Calculated properties

## Na2BiSbO4 (C2), N substituting for O (3-fold site), 1 in 16
WC results
remark: doubtful: it includes the strain energy of another functional's geometry
substitution energy E$_{sub}$: 4.2 eV

## tetragonal ordered CaSnAs$_{0.5}$P$_{0.5}$ (P4mm), (1 1 0) facet, 11.8 Å film
r2SCAN meta-GGA results
electron work function: 3.9 eV